Calculated properties

With RPBE on rescaled rev-vdW-DF2 geometries, we obtain for Ta in place of one Co atom 0.1 Å below the Co/Si-terminated CoSi(100) surface (remark: the same calculation in rev-vdW-DF2 missed its lab check on pure metals; the clean slab may be magnetic) a substitution energy (Ta taken from solid Ta, Co returned to ferromagnetic solid Co) of 1.55 eV.